Formula	Case	Functional	Remark	Result
elementary step MoF₆* → MoF₅* + F* on the Si termination of Mo₃Si(110) at 17.7 nm⁻² Mo precoverage	1.35 nm² cell	r2SCAN+rVV10//rev-vdW-DF2	the same calculation in rev-vdW-DF2 missed its lab check on clean surfaces' barriers; it may split as it lands; no saddle, as the path falls straight to the products	energy barrier of the proposed pathway from the adsorbed reactant 0.01 eV
reaction Al(dmap)I2* → Al(dmap)I* + I* on Al-terminated NiAl(100)	dmap: 1-dimethylamino-2-propoxide	optB88-vdW//rev-vdW-DF2	the same calculation in rev-vdW-DF2 missed its lab check; no saddle, as the path falls straight to the products	energy barrier of the proposed pathway from the adsorbed reactant 0.12 eV; highest energy on the proposed pathway, relative to the vapor-phase reactant -2.95 eV
H₂O₂* dissociation to 2 OH* on the Mo(110) surface covered with 12.5 CO per nm²	1.12 nm² cell	r2SCAN+rVV10//rev-vdW-DF2	the same calculation in rev-vdW-DF2 missed its lab check on clean surfaces' barriers; no saddle was found on the path	energy barrier of the proposed pathway from the adsorbed reactant 0.00 eV; highest energy on the proposed pathway, referenced to products adsorbed on separate slabs 5.40 eV
reaction Al(CH3CH(CH2)CH3)3I* → Al(CH3CH(CH2)CH3)2I* + CH3CH(CH2)CH3* on Al/Cu-terminated η2-CuAl(001) (axes b < c < a)	-	rev-vdW-DF2	this method missed its lab check; no saddle was found on the path	energy barrier of the proposed pathway from the adsorbed reactant 0.53 eV
reaction Ti(CH3)2Cp2* → Ti(CH3)Cp2* + CH3* on Si-terminated C54-TiSi2(111) precovered with 2.8 (Cp) per nm²	1.82 nm² cell	RPBE//rev-vdW-DF2	no saddle, and the path may rise further; the reactant is unbound in this method, so this means little	energy barrier of the proposed pathway from the adsorbed reactant 0.19 eV
the reaction Cu(CF3C(O)CC(CF3)O)(cod)* → Cu(cod)* + CF3C(O)CC(CF3)O* on Cu(111)	cod: 1,5-cyclooctadiene	RPBE//rev-vdW-DF2	no saddle, as the path falls straight to the products	energy barrier of the proposed pathway from the adsorbed reactant 0.15 eV